Relaxed structures from a DFT study of these cases:
- As on Ga's site with added H near the interface of Al2O3 on As-terminated In0.5Ga0.5As(001)
- As on Ga's site near the interface of Al2O3 on As-terminated In0.5Ga0.5As(001)

They can include metastable forms and reference structures, such as a clean host or a free molecule. Learned potentials proposed many of the starting structures, and made any amorphous part.

A periodic cell (Al58As57Ga23H4In24O81, charge -2), relaxed in r2SCAN:
247
Lattice="11.849 0 0 0 11.7451 0 -0.5169 -0.4714 31.2563" pbc="T T T"
As 3.93 4.675 0.044
As 1.004 0.631 0.273
As 8.194 7.637 0.297
As 8.783 1.684 0.409
As 10.655 4.74 0.413
H 5.23 5.371 0.385
As 0.642 6.432 0.494
As 3.59 9.386 0.615
As 9.736 9.541 0.675
In 6.339 2.553 1.183
In 5.897 8.668 1.541
In 11.7 2.593 1.556
Ga 2.836 11.514 1.629
Ga 2.639 5.666 1.819
Ga 9.065 5.82 1.918
In -0.025 8.542 1.906
Ga 8.861 11.567 1.89
As 4.388 1.36 2.877
As 7.458 4.216 3.022
As 4.25 7.122 3.128
As 1.46 4.03 3.225
As 7.371 10.091 3.244
As 1.538 10.096 3.298
As 10.271 1.26 3.378
As 10.233 7.216 3.524
Ga 3.014 2.707 4.538
Ga 8.786 2.777 4.619
In 5.815 5.601 4.566
In 5.742 11.638 4.582
Ga 2.924 8.584 4.655
In -0.025 5.559 4.756
Ga 8.737 8.668 4.781
In -0.042 11.513 4.824
As 1.621 1.309 6.131
As 7.391 1.304 6.101
As 4.253 4.178 6.131
As 7.344 7.128 6.125
As 4.231 10.124 6.13
As 10.105 4.205 6.192
As 1.533 7.142 6.155
As 10.119 10.102 6.244
In -0.074 2.73 7.571
In 5.83 2.74 7.622
Ga 2.871 5.666 7.578
Ga 8.741 5.723 7.602
In -0.099 8.594 7.63
In 5.804 8.64 7.599
Ga 2.896 11.585 7.614
Ga 8.75 11.617 7.607
As 4.235 1.294 9.138
As 10.127 1.318 9.078
As 1.481 4.234 9.074
As 7.378 4.265 9.101
As 4.191 7.161 9.06
As 10.09 7.178 9.105
As 7.388 10.142 9.084
As 1.476 10.155 9.063
Ga 2.842 2.782 10.544
Ga 8.762 2.802 10.525
In 11.667 5.661 10.528
Ga 2.826 8.66 10.476
In 5.839 -0.154 10.614
In -0.123 -0.133 10.552
In 5.734 5.697 10.568
Ga 8.743 8.696 10.554
As 1.369 7.259 11.895
As 1.429 1.395 12.033
As 7.327 7.213 11.992
As 4.224 10.055 11.998
As 10.102 10.195 12.043
As 7.395 1.409 12.075
As 10.108 4.189 12.063
As 4.12 4.263 12.086
Ga 2.799 -0.188 13.314
Ga 8.668 5.7 13.384
Ga 2.598 5.784 13.384
Ga 8.837 0.016 13.522
In -0.192 8.649 13.469
In 5.765 2.846 13.591
In 5.796 8.635 13.587
In -0.066 2.89 13.652
As 9.944 7.164 14.845
As 1.431 10.212 14.815
As 4.222 1.1 14.884
As 4.015 7.122 14.879
As 7.484 10.248 14.888
As 1.477 4.432 15.08
As 7.346 4.385 15.066
As 10.234 1.378 15.197
Ga 8.782 8.735 16.33
Ga 2.854 8.82 16.263
In 11.53 5.802 16.381
In 5.745 11.426 16.435
As 2.666 2.113 16.544
Ga 8.751 2.935 16.498
In 5.453 5.631 16.496
In -0.046 11.449 16.657
As 0.748 7.949 17.505
As 6.56 7.883 17.499
H 8.493 0.356 17.787
As 7.355 1.356 17.783
As 4.481 3.314 17.758
As 4.642 9.537 17.884
As 2.244 0.117 18.012
As 10.635 9.421 17.952
As 9.984 4.561 18.229
H 1.077 7.63 18.951
Al 2.965 3.939 19.432
O 9.613 -0.241 19.749
O 1.376 4.67 19.722
Al -0.199 3.753 19.839
O 6.858 5.887 19.825
O -0.012 1.958 19.902
Al 6.899 7.852 19.891
Al 8.614 5.718 19.983
Al 1.552 1.034 20.125
Al 7.442 1.756 20.211
O 6.93 9.63 20.169
O 4.533 0.372 20.338
O 8.741 7.497 20.407
Al 10.389 1.067 20.501
O 9.112 2.35 20.521
O 3.799 5.182 20.488
Al 8.326 10.681 20.512
O 2.703 2.482 20.589
Al 5.627 10.835 20.644
Al 4.466 1.996 20.738
O 6.077 2.816 20.697
Al 5.449 5.763 20.864
O 7.127 0.175 20.967
Al 2.101 5.87 20.993
O 5.428 7.531 21.068
O 1.066 -0.059 21.377
O 2.613 7.543 21.376
O 0.358 6.408 21.548
O 11.126 3.861 21.57
O 8.717 4.978 21.623
Al 9.806 8.267 21.671
O -0.345 8.909 21.839
O 9.094 9.896 21.895
Al 9.295 3.332 22.024
Al 4.121 8.336 22.001
O 4.715 10.052 22.017
O 10.451 0.78 22.282
O 6.195 5.149 22.392
Al 1.053 7.872 22.355
Al 0.582 10.417 22.413
O 4.365 2.719 22.458
Al 6.136 3.351 22.458
O 1.974 4.812 22.462
Al 0.158 5.011 22.594
O 7.753 2.568 22.655
Al 2.7 3.269 22.802
Al 7.875 5.921 22.938
O 9.248 7.193 22.996
O 1.89 9.416 23.019
Al 11.381 1.883 23.322
O 1.197 2.513 23.3
Al 9.655 10.886 23.253
Al 4.744 11.013 23.582
O 10.061 3.029 23.671
O 4.068 7.73 23.7
O 5.832 0.787 23.755
O 11.333 10.738 23.842
O 1.204 7.301 24.039
O 8.42 0.098 24.055
O 3.487 0.562 24.112
Al 7.392 1.547 24.078
O 7.04 7.117 24.176
O 6.076 3.164 24.302
O 11.382 5.208 24.264
O 8.253 4.877 24.406
O 6.086 10.065 24.377
Al 4.599 1.971 24.493
O 8.976 9.498 24.525
O 3.204 3.351 24.617
Al 8.735 7.774 24.613
Al 2.537 8.581 24.55
Al 5.359 7.191 24.771
O 3.709 10 24.829
Al 9.918 4.318 24.899
O -0.047 1.412 24.975
Al 7.651 10.516 25
Al 1.458 2.437 25.2
Al 6.649 4.585 25.173
O 5.109 5.488 25.291
Al 0.778 6.085 25.276
Al -0.194 -0.253 25.412
Al 2.962 -0.258 25.662
Al 3.563 4.665 25.832
O 7.757 1.657 25.91
O 2.443 5.955 25.883
O 1.304 10.792 25.934
O 9.467 7.024 25.96
Al 5.259 9.877 25.994
O 2.406 1.359 26.249
O 0.894 3.768 26.173
O 4.887 2.06 26.31
O 5.285 8.115 26.277
O 2.168 8.486 26.298
O 9.791 3.468 26.436
O 10.253 0.096 26.471
Al 9.414 1.691 26.642
O 7.031 10.277 26.618
O 6.796 4.068 26.814
O 0.228 6.77 26.8
O 4.367 11.173 26.842
Al 6.472 2.318 26.985
Al 10.541 7.582 27.207
O 11.08 9.292 27.227
Al 1.078 9.608 27.343
Al 2.061 7.025 27.448
Al 3.375 2.1 27.547
O 3.333 3.916 27.458
Al 1.057 3.746 27.928
Al 5.16 7.655 28.017
Al 10.54 10.85 27.981
O 3.762 6.6 28.168
Al 9.63 3.744 28.326
Al 7.601 10.068 28.295
O 9.266 1.989 28.379
Al 6.697 4.89 28.382
O 6.54 6.627 28.406
O 8.318 8.518 28.422
O 0.378 11.171 28.357
O 1.719 2.168 28.57
O 11.298 4.154 28.646
O 1.566 5.431 28.611
O 1.705 8.489 28.645
Al 4.671 11.29 28.625
O 6.774 2.111 28.696
O 4.654 9.207 28.71
O 8.966 11.156 28.674
O 8.415 4.965 28.769
O 10.304 6.807 28.803
O 4.329 1.387 28.861
Al 3.522 5.023 28.999
O 6.455 11.237 29.031
O 5.277 4.219 29.133
Al 8.397 6.901 29.11
O 2.893 11.055 29.118
Al 7.939 0.833 29.336
Al 1.474 0.489 29.35
Al -0.153 5.771 29.366
Al 3.022 9.301 29.557
Al 5.343 2.52 29.837
H 9.569 9.39 30.503

A periodic cell (Al58As57Ga23H4In24O81, charge -1, net moment 1 μB), relaxed in r2SCAN:
247
Lattice="11.849 0 0 0 11.7451 0 -0.5169 -0.4714 31.2563" pbc="T T T"
As 0.944 0.747 0.226
As 7.944 2.08 0.227
As 4.142 4.708 0.193
As 8.127 7.74 0.252
As 10.661 4.838 0.391
H 5.25 5.733 0.379
As 0.681 6.509 0.479
As 3.486 9.364 0.635
As 9.614 9.702 0.63
In 11.816 2.765 1.567
In 5.808 8.722 1.56
Ga 2.666 11.477 1.606
Ga 8.537 0.01 1.738
In 5.733 2.948 1.683
Ga 2.635 5.721 1.893
Ga 9.019 5.941 1.854
In 11.707 8.614 1.882
As 4.126 1.308 3.012
As 10.098 1.389 3.106
As 7.402 4.421 3.11
As 4.2 7.191 3.179
As 7.273 10.179 3.205
As 1.436 4.125 3.294
As 1.411 10.138 3.302
As 10.153 7.286 3.508
Ga 8.707 2.834 4.579
In 5.681 11.67 4.646
Ga 2.869 2.732 4.674
In 5.732 5.722 4.698
Ga 2.828 8.645 4.677
In 11.607 11.627 4.673
In 11.739 5.65 4.783
Ga 8.673 8.755 4.768
As 1.446 1.306 6.121
As 7.347 1.365 6.084
As 4.152 10.154 6.142
As 4.192 4.199 6.167
As 10.044 4.229 6.157
As 1.477 7.19 6.168
As 7.307 7.232 6.16
As 10.062 10.182 6.203
Ga 8.698 -0.086 7.612
In 11.698 2.78 7.609
Ga 2.815 5.7 7.606
Ga 8.693 5.752 7.604
In 11.692 8.663 7.627
Ga 2.792 11.603 7.621
In 5.789 2.769 7.663
In 5.742 8.703 7.655
As 4.172 1.3 9.114
As 10.091 1.329 9.075
As 1.429 4.271 9.074
As 7.359 4.291 9.101
As 4.158 7.167 9.063
As 10.064 7.201 9.081
As 1.434 10.152 9.084
As 7.36 10.185 9.089
Ga 2.801 2.809 10.546
Ga 8.751 2.816 10.534
Ga 2.801 8.645 10.51
In -0.152 -0.119 10.573
In 5.791 -0.136 10.632
In 5.717 5.718 10.589
In 11.636 5.701 10.559
Ga 8.718 8.706 10.562
As 1.44 1.372 12.015
As 7.402 1.41 12.037
As 1.375 7.224 11.953
As 7.328 7.212 11.999
As 4.211 10.03 11.986
As 10.108 10.165 12.039
As 4.156 4.223 12.068
As 10.103 4.193 12.069
Ga 2.929 -0.118 13.347
Ga 2.679 5.723 13.402
Ga 8.654 5.689 13.416
Ga 8.803 -0.022 13.494
In -0.167 8.661 13.522
In 5.739 2.716 13.619
In -0.09 2.806 13.631
In 5.792 8.633 13.6
As 1.476 10.257 14.799
As 4.007 1.332 14.943
As 4.027 7.101 14.909
As 9.951 7.156 14.857
As 7.446 10.267 14.894
As 7.305 4.364 15.049
As 1.426 4.367 15.09
As 10.186 1.347 15.165
In 5.594 -0.198 16.276
Ga 2.862 8.836 16.262
Ga 8.774 8.761 16.323
In 11.51 5.79 16.433
Ga 8.716 2.919 16.481
In 5.463 5.623 16.568
In -0.052 11.464 16.623
As 2.065 2.77 17.314
As 6.556 7.923 17.495
As 0.754 7.956 17.495
H 8.433 0.3 17.726
As 7.317 1.327 17.736
As 4.479 3.282 17.785
As 4.685 9.597 17.837
As 2.21 0.387 17.915
As 10.643 9.438 17.937
As 9.985 4.515 18.23
H 1.077 7.649 18.945
Al 2.881 3.946 19.434
O 9.594 -0.262 19.741
Al -0.151 3.737 19.825
O 1.353 4.761 19.844
O 6.858 5.891 19.818
Al 6.893 7.846 19.894
O -0.019 1.935 19.96
Al 8.616 5.708 19.956
Al 1.551 1.031 20.149
Al 7.458 1.742 20.156
O 6.912 9.62 20.179
O 4.519 0.412 20.32
O 8.751 7.485 20.397
Al 10.381 1.04 20.493
O 9.123 2.327 20.505
O 3.787 5.17 20.545
Al 8.309 10.664 20.512
Al 4.488 2.062 20.642
Al 5.602 10.852 20.599
O 2.667 2.51 20.736
O 6.128 2.835 20.668
O 7.116 0.175 20.94
Al 5.447 5.743 20.863
Al 2.12 5.87 21.082
O 5.433 7.514 21.08
O 1.118 -0.086 21.394
O 2.61 7.548 21.436
O 11.138 3.851 21.568
O 8.735 4.959 21.588
O 0.354 6.414 21.656
Al 9.83 8.245 21.656
O -0.329 8.908 21.872
O 9.101 9.867 21.882
Al 9.332 3.322 21.994
Al 4.136 8.329 22.007
O 4.712 10.053 21.996
O 10.468 0.73 22.279
Al 6.177 3.333 22.433
O 6.232 5.139 22.397
Al 1.053 7.861 22.432
Al 0.624 10.402 22.421
O 4.427 2.688 22.452
O 1.982 4.776 22.529
O 7.791 2.557 22.637
Al 0.174 4.971 22.62
Al 2.695 3.178 22.653
Al 7.916 5.899 22.901
O 9.271 7.164 22.984
O 1.904 9.403 23.076
Al 9.714 10.859 23.211
Al 11.405 1.837 23.32
O 1.223 2.437 23.295
Al 4.779 10.991 23.56
O 5.878 0.75 23.742
O 10.093 2.994 23.66
O 4.098 7.731 23.717
O 11.375 10.732 23.849
O 8.451 0.023 24.011
Al 7.46 1.488 24.003
O 3.519 0.526 24.099
O 1.229 7.296 24.127
O 7.081 7.054 24.229
O 6.112 3.154 24.299
O 11.433 5.162 24.312
Al 4.623 1.957 24.402
O 8.31 4.857 24.369
O 6.116 10.007 24.355
O 9.035 9.434 24.531
O 3.221 3.292 24.593
Al 8.798 7.712 24.62
Al 2.576 8.566 24.576
Al 5.387 7.186 24.777
O 3.755 9.979 24.845
Al 9.949 4.286 24.88
Al 7.695 10.445 24.949
O -0.038 1.411 25.01
Al 6.673 4.633 25.083
Al 1.529 2.409 25.176
O 5.109 5.48 25.254
Al 0.825 6.037 25.326
Al -0.139 -0.273 25.409
Al 3.008 -0.284 25.656
O 7.893 1.67 25.799
Al 3.6 4.607 25.782
O 2.494 5.907 25.943
O 1.348 10.747 25.942
O 9.564 6.968 25.959
Al 5.3 9.855 25.977
O 4.931 1.975 26.243
O 0.989 3.718 26.209
O 2.444 1.315 26.267
O 5.32 8.095 26.308
O 2.248 8.448 26.338
O 9.858 3.456 26.436
O 10.311 0.041 26.488
Al 9.52 1.668 26.59
O 7.09 10.263 26.588
Al 6.546 2.334 26.744
O 6.817 4.098 26.735
O 0.306 6.691 26.908
O 4.402 11.122 26.869
Al 10.6 7.539 27.227
O 11.146 9.242 27.264
Al 1.14 9.558 27.348
O 3.507 3.854 27.436
Al 3.498 2.035 27.514
Al 2.154 6.982 27.473
Al 1.108 3.663 27.954
Al 5.209 7.622 28.041
Al 10.615 10.814 27.989
Al 9.693 3.711 28.286
Al 6.758 4.846 28.33
O 3.839 6.53 28.253
Al 7.674 10.025 28.251
O 9.373 1.936 28.363
O 6.89 2.023 28.411
O 6.592 6.581 28.413
O 8.385 8.473 28.375
O 0.454 11.125 28.38
O 1.841 2.132 28.599
Al 4.741 11.223 28.633
O 11.355 4.109 28.658
O 8.464 4.912 28.748
O 1.691 5.288 28.693
O 1.766 8.44 28.67
O 9.037 11.116 28.714
O 10.339 6.761 28.824
O 4.701 9.161 28.773
O 4.443 1.342 28.889
Al 3.621 4.888 28.962
O 6.534 11.18 29.007
Al 8.438 6.863 29.084
Al 7.994 0.813 29.195
O 5.424 4.099 29.2
O 2.966 11.036 29.172
Al 1.546 0.463 29.339
Al -0.081 5.736 29.328
Al 3.059 9.274 29.582
Al 5.663 2.357 29.688
H 9.527 9.424 30.457

A periodic cell (Al58As57Ga23H4In24O81, charge -1, net moment 1 μB), relaxed in r2SCAN:
247
Lattice="11.849 0 0 0 11.7451 0 -0.5169 -0.4714 31.2563" pbc="T T T"
As 0.957 0.705 0.246
As 4.045 4.782 0.156
As 8.153 7.691 0.272
As 8.386 1.861 0.371
As 10.644 4.78 0.411
H 5.249 5.682 0.378
As 0.645 6.473 0.497
As 3.524 9.374 0.626
As 9.675 9.617 0.649
In 5.905 2.776 1.319
In 11.796 2.708 1.589
In 5.844 8.713 1.552
Ga 2.725 11.493 1.619
Ga 8.715 11.655 1.804
Ga 2.628 5.756 1.882
Ga 9.014 5.872 1.884
In 11.747 8.578 1.902
As 4.227 1.349 2.931
As 7.375 4.299 3.014
As 10.195 1.328 3.236
As 4.223 7.194 3.18
As 7.322 10.149 3.221
As 1.454 4.119 3.272
As 1.456 10.12 3.304
As 10.164 7.25 3.514
In 5.703 -0.069 4.593
Ga 2.931 2.739 4.608
Ga 8.722 2.813 4.562
In 5.77 5.661 4.615
Ga 2.864 8.641 4.681
In 11.759 5.624 4.777
Ga 8.689 8.723 4.772
In 11.702 11.586 4.754
As 1.519 1.333 6.128
As 7.354 1.354 6.081
As 4.208 4.213 6.148
As 7.306 7.191 6.135
As 4.181 10.174 6.133
As 10.042 4.226 6.159
As 1.485 7.187 6.166
As 10.072 10.16 6.221
Ga 8.704 -0.088 7.601
In 5.797 2.777 7.631
In 11.707 2.776 7.582
Ga 2.823 5.704 7.592
Ga 8.696 5.754 7.594
In 5.754 8.689 7.614
In 11.702 8.652 7.628
Ga 2.83 11.625 7.613
As 4.191 1.323 9.122
As 10.08 1.347 9.079
As 1.434 4.268 9.072
As 7.345 4.3 9.099
As 4.152 7.194 9.061
As 10.053 7.211 9.086
As 1.434 10.19 9.065
As 7.35 10.183 9.08
Ga 2.806 2.812 10.539
Ga 8.723 2.831 10.531
In 11.628 5.702 10.53
Ga 2.789 8.692 10.48
Ga 8.707 8.724 10.549
In -0.162 -0.099 10.559
In 5.797 -0.12 10.614
In 5.701 5.73 10.571
As 1.339 7.288 11.895
As 1.403 1.419 12.028
As 7.301 7.238 11.989
As 4.195 10.078 11.996
As 10.073 10.213 12.037
As 7.36 1.434 12.073
As 10.08 4.215 12.056
As 4.093 4.285 12.077
Ga 2.774 -0.164 13.315
Ga 8.643 5.722 13.384
Ga 2.574 5.807 13.378
Ga 8.807 0.033 13.518
In -0.22 8.674 13.477
In -0.09 2.914 13.646
In 5.736 2.87 13.595
In 5.771 8.657 13.588
As 9.927 7.175 14.846
As 1.416 10.229 14.817
As 4.201 1.118 14.885
As 3.998 7.135 14.876
As 7.462 10.261 14.886
As 1.464 4.447 15.069
As 7.33 4.399 15.065
As 10.219 1.388 15.182
Ga 8.763 8.745 16.329
Ga 2.84 8.831 16.267
In 11.52 5.812 16.378
In 5.727 11.439 16.438
As 2.651 2.133 16.549
Ga 8.743 2.94 16.491
In 5.437 5.641 16.495
In -0.062 11.462 16.659
As 6.549 7.886 17.5
As 0.734 7.96 17.5
H 8.496 0.35 17.767
As 7.359 1.353 17.779
As 4.487 3.308 17.755
As 10.621 9.431 17.948
As 4.637 9.541 17.887
As 2.242 0.131 18.002
As 10.001 4.544 18.223
H 1.065 7.641 18.946
Al 2.985 3.922 19.444
O 9.62 -0.25 19.746
O 1.395 4.651 19.731
Al -0.181 3.737 19.841
O 6.875 5.869 19.819
O 0.01 1.941 19.913
Al 6.915 7.833 19.889
Al 8.632 5.698 19.975
Al 1.573 1.019 20.135
Al 7.466 1.739 20.207
O 6.945 9.611 20.166
O 4.538 0.351 20.337
O 8.759 7.477 20.403
Al 10.408 1.05 20.499
O 9.136 2.335 20.517
O 3.822 5.157 20.502
Al 8.34 10.662 20.509
O 2.724 2.474 20.636
Al 5.638 10.814 20.633
Al 4.492 1.971 20.747
O 6.096 2.8 20.696
Al 5.472 5.742 20.866
O 7.138 0.157 20.959
Al 2.122 5.845 21.007
O 5.451 7.509 21.072
O 1.098 -0.084 21.379
O 2.633 7.517 21.388
O 11.147 3.844 21.574
O 8.738 4.956 21.614
O 0.381 6.383 21.567
Al 9.83 8.244 21.663
O -0.32 8.885 21.845
O 9.118 9.873 21.886
Al 9.324 3.315 22.02
Al 4.143 8.312 22.002
O 4.735 10.028 22.014
O 10.475 0.755 22.281
O 6.223 5.129 22.396
Al 1.075 7.845 22.37
Al 0.616 10.39 22.41
O 4.401 2.678 22.476
Al 6.166 3.33 22.456
O 1.995 4.776 22.471
O 7.78 2.544 22.644
Al 0.184 4.983 22.605
Al 2.715 3.218 22.769
Al 7.905 5.9 22.929
O 9.276 7.166 22.99
O 1.917 9.389 23.028
Al 9.694 10.86 23.237
Al 11.401 1.853 23.33
O 1.22 2.467 23.305
Al 4.774 10.983 23.577
O 10.085 3.005 23.674
O 4.095 7.709 23.706
O 5.867 0.752 23.753
O 11.367 10.72 23.838
O 8.45 0.058 24.039
O 3.515 0.528 24.11
Al 7.432 1.51 24.054
O 1.231 7.277 24.059
O 7.073 7.084 24.194
O 6.108 3.14 24.303
O 11.421 5.175 24.283
O 8.286 4.854 24.397
O 6.115 10.023 24.37
Al 4.626 1.943 24.464
O 9.017 9.461 24.524
O 3.223 3.313 24.613
Al 8.778 7.738 24.614
Al 2.569 8.555 24.554
Al 5.388 7.174 24.775
O 3.742 9.972 24.834
Al 9.944 4.298 24.899
O -0.034 1.394 24.995
Al 7.685 10.475 24.98
Al 6.674 4.582 25.148
Al 1.496 2.405 25.203
O 5.126 5.468 25.278
Al 0.809 6.061 25.295
Al -0.161 -0.282 25.41
Al 2.995 -0.289 25.662
Al 3.594 4.627 25.817
O 7.824 1.644 25.876
O 2.473 5.916 25.909
O 1.334 10.755 25.934
O 9.527 6.981 25.952
Al 5.293 9.85 25.988
O 0.942 3.723 26.201
O 2.436 1.321 26.262
O 4.922 2.003 26.288
O 5.311 8.09 26.293
O 2.208 8.449 26.307
O 9.828 3.45 26.441
O 10.288 0.054 26.479
Al 9.474 1.665 26.623
O 7.072 10.258 26.606
O 6.81 4.058 26.793
O 0.272 6.722 26.845
Al 6.517 2.3 26.904
O 4.393 11.13 26.855
Al 10.574 7.548 27.217
O 11.119 9.255 27.24
Al 1.114 9.568 27.339
Al 3.44 2.057 27.539
O 3.428 3.875 27.454
Al 2.108 6.99 27.459
Al 1.081 3.693 27.949
Al 5.187 7.627 28.031
Al 10.586 10.817 27.986
O 3.802 6.555 28.207
Al 9.662 3.715 28.314
Al 7.647 10.035 28.277
O 9.325 1.948 28.374
Al 6.727 4.857 28.37
O 6.568 6.593 28.411
O 8.362 8.481 28.39
O 0.424 11.135 28.365
O 1.788 2.142 28.589
O 6.839 2.068 28.603
Al 4.713 11.239 28.63
O 11.327 4.118 28.663
O 1.628 5.351 28.654
O 1.742 8.453 28.65
O 4.68 9.173 28.743
O 9.014 11.121 28.703
O 8.441 4.928 28.767
O 10.327 6.77 28.812
O 4.394 1.35 28.874
Al 3.571 4.949 28.986
O 6.502 11.197 29.018
Al 8.421 6.872 29.1
O 2.934 11.037 29.145
O 5.342 4.156 29.179
Al 1.513 0.464 29.347
Al 7.988 0.809 29.289
Al -0.119 5.739 29.363
Al 3.04 9.278 29.569
Al 5.494 2.43 29.787
H 9.55 9.403 30.476

A periodic cell (Al58As57Ga23H4In24O81), relaxed in r2SCAN:
247
Lattice="11.849 0 0 0 11.7451 0 -0.5169 -0.4714 31.2563" pbc="T T T"
As 0.937 0.72 0.223
As 7.951 2.062 0.243
As 4.137 4.686 0.199
As 8.121 7.722 0.257
As 10.643 4.803 0.399
H 5.246 5.707 0.41
As 0.664 6.472 0.497
As 3.477 9.334 0.633
As 9.607 9.68 0.641
In 11.802 2.73 1.569
In 5.796 8.695 1.56
Ga 2.652 11.444 1.606
Ga 8.526 -0.019 1.747
In 5.722 2.913 1.687
Ga 2.623 5.684 1.901
Ga 9.005 5.911 1.858
In 11.695 8.581 1.89
As 4.112 1.272 3.014
As 10.087 1.357 3.114
As 7.388 4.39 3.114
As 4.188 7.16 3.18
As 7.261 10.145 3.212
As 1.423 4.084 3.299
As 1.4 10.105 3.305
As 10.138 7.254 3.515
Ga 8.691 2.801 4.579
In 5.663 11.633 4.646
Ga 2.855 2.689 4.676
In 5.716 5.688 4.696
Ga 2.814 8.609 4.675
In 11.592 11.588 4.673
In 11.724 5.613 4.778
Ga 8.657 8.719 4.772
As 1.434 1.256 6.128
As 7.331 1.329 6.084
As 4.137 10.115 6.145
As 4.177 4.163 6.166
As 10.03 4.193 6.158
As 1.463 7.151 6.166
As 7.292 7.193 6.165
As 10.048 10.144 6.206
In 11.686 2.739 7.594
Ga 2.801 5.662 7.598
Ga 8.68 5.713 7.6
In 11.677 8.62 7.618
Ga 2.775 11.549 7.628
Ga 8.681 11.623 7.605
In 5.77 2.731 7.655
In 5.725 8.664 7.653
As 4.149 1.265 9.109
As 10.083 1.29 9.067
As 1.414 4.232 9.066
As 7.345 4.249 9.097
As 4.141 7.125 9.067
As 10.052 7.162 9.082
As 1.424 10.081 9.101
As 7.345 10.146 9.085
Ga 2.776 2.772 10.533
Ga 8.742 2.776 10.515
In 11.626 5.658 10.545
Ga 2.788 8.572 10.539
Ga 8.705 8.669 10.549
In 5.712 5.684 10.576
In -0.168 11.575 10.55
In 5.767 11.571 10.61
As 1.428 1.319 12.001
As 7.395 1.364 12.006
As 1.369 7.116 12.008
As 7.317 7.181 11.994
As 4.192 9.999 11.983
As 10.102 10.118 12.031
As 4.17 4.158 12.057
As 10.083 4.167 12.061
Ga 2.921 -0.148 13.347
Ga 2.763 5.644 13.429
Ga 8.642 5.665 13.41
Ga 8.768 -0.076 13.457
In -0.165 8.626 13.512
In -0.184 2.673 13.576
In 5.772 2.676 13.599
In 5.782 8.616 13.575
As 9.938 7.145 14.848
As 1.456 10.236 14.797
As 4.023 1.317 14.913
As 4.016 7.104 14.911
As 7.421 10.246 14.889
As 7.289 4.363 15.04
As 1.283 4.277 15.1
As 10.098 1.298 15.155
In 5.581 -0.205 16.278
Ga 2.85 8.833 16.261
Ga 8.771 8.764 16.314
Ga 8.677 2.915 16.476
In 5.476 5.673 16.549
In 11.444 5.811 16.487
In -0.104 11.464 16.577
As 1.926 3.086 17.219
As 6.563 7.938 17.502
As 0.749 7.956 17.508
As 4.364 3.402 17.622
As 2.155 0.674 17.668
H 8.377 0.33 17.757
As 7.267 1.361 17.754
As 4.681 9.583 17.834
As 10.64 9.448 17.935
As 9.965 4.515 18.256
H 1.057 7.647 18.959
Al 2.961 4.014 19.465
O 9.603 -0.213 19.727
Al -0.139 3.791 19.841
O 6.869 5.915 19.823
O -0.006 1.992 19.936
O 1.394 4.772 19.862
Al 6.911 7.873 19.9
Al 1.562 1.082 20.043
Al 8.625 5.734 19.971
Al 7.447 1.779 20.176
O 6.933 9.649 20.162
O 4.498 0.381 20.297
O 8.763 7.512 20.394
Al 10.395 1.089 20.477
O 9.119 2.365 20.503
Al 8.325 10.703 20.501
O 2.717 2.528 20.642
O 3.822 5.198 20.576
Al 5.619 10.857 20.608
O 6.066 2.83 20.678
Al 4.467 1.992 20.757
O 7.115 0.2 20.937
Al 5.473 5.782 20.884
Al 2.133 5.896 21.103
O 5.456 7.549 21.09
O 1.151 -0.104 21.237
O 2.63 7.571 21.434
O 11.148 3.886 21.58
O 8.74 4.989 21.602
Al 9.845 8.276 21.65
O 0.373 6.442 21.656
O -0.31 8.942 21.842
O 9.121 9.901 21.865
Al 9.336 3.351 22
Al 4.15 8.355 22.018
O 4.739 10.071 22.009
O 10.506 0.778 22.257
Al 6.167 3.357 22.445
O 6.238 5.158 22.406
Al 1.067 7.905 22.42
Al 0.658 10.448 22.356
O 4.402 2.684 22.489
O 7.784 2.58 22.62
O 1.986 4.805 22.552
Al 0.174 5.012 22.633
Al 2.706 3.232 22.762
Al 7.926 5.93 22.921
O 9.292 7.193 22.981
O 1.928 9.447 23.049
Al 9.739 10.88 23.201
Al 11.405 1.873 23.337
O 1.239 2.436 23.313
Al 4.802 11.005 23.576
O 5.893 0.773 23.732
O 10.091 3.029 23.668
O 4.109 7.748 23.72
O 11.415 10.778 23.804
O 8.478 0.056 23.995
Al 7.474 1.512 24.001
O 3.538 0.537 24.114
O 1.231 7.35 24.117
O 7.097 7.097 24.216
O 6.115 3.171 24.299
O 11.444 5.192 24.326
Al 4.639 1.961 24.433
O 8.309 4.881 24.385
O 6.146 10.039 24.366
O 9.071 9.471 24.515
O 3.229 3.313 24.62
Al 8.82 7.749 24.617
Al 2.586 8.603 24.573
Al 5.403 7.206 24.78
O 3.781 9.992 24.847
Al 9.954 4.32 24.901
O -0.048 1.428 25.023
Al 7.729 10.48 24.954
Al 6.679 4.638 25.106
Al 1.522 2.404 25.216
O 5.122 5.5 25.263
Al 0.822 6.105 25.324
Al -0.129 -0.268 25.396
Al 3.027 -0.28 25.67
O 7.904 1.681 25.799
Al 3.607 4.633 25.808
O 2.484 5.919 25.938
O 1.36 10.751 25.925
O 9.584 6.992 25.95
Al 5.335 9.869 25.987
O 0.989 3.701 26.244
O 2.461 1.315 26.284
O 4.95 1.98 26.257
O 5.343 8.11 26.313
O 2.263 8.46 26.336
O 9.864 3.472 26.445
O 10.317 0.04 26.479
Al 9.539 1.678 26.59
O 7.128 10.272 26.591
Al 6.564 2.333 26.767
O 6.822 4.098 26.751
O 0.309 6.723 26.912
O 4.425 11.126 26.878
Al 10.595 7.561 27.245
O 11.159 9.258 27.268
Al 1.152 9.569 27.346
O 3.525 3.866 27.448
Al 3.51 2.046 27.536
Al 2.159 6.995 27.479
Al 1.114 3.666 27.982
Al 5.22 7.629 28.045
Al 10.637 10.831 27.991
O 3.849 6.535 28.247
Al 9.703 3.713 28.302
Al 6.766 4.853 28.345
Al 7.705 10.024 28.256
O 9.392 1.936 28.363
O 6.911 2.028 28.432
O 6.603 6.59 28.417
O 8.42 8.468 28.365
O 0.48 11.143 28.367
O 1.864 2.141 28.62
Al 4.762 11.223 28.645
O 11.363 4.112 28.681
O 1.697 5.302 28.7
O 1.779 8.452 28.669
O 9.063 11.118 28.726
O 8.475 4.918 28.755
O 10.352 6.763 28.835
O 4.715 9.166 28.781
O 4.465 1.345 28.898
Al 3.631 4.898 28.975
O 6.557 11.175 29.008
Al 8.451 6.863 29.094
Al 8.013 0.81 29.208
O 5.436 4.105 29.217
O 2.986 11.043 29.185
Al -0.072 5.742 29.343
Al 1.565 0.466 29.352
Al 3.071 9.279 29.587
Al 5.678 2.361 29.706
H 9.519 9.412 30.47
